{"compound": "an N vacancy with added H near the interface of Al2O3 on GaN(0001)", "system": "6.2 Å into the GaN from interface 2, the N face, (000-1), of GaN against Al2O3", "method": "hybrid DFT (HSE06)", "remark": "one site in one model; not checked against measurements", "H binding energy, interstitial reference 5.1 Å into the GaN (positive = bound), n-type limit with EF at the GaN CBM [eV]": 1.63}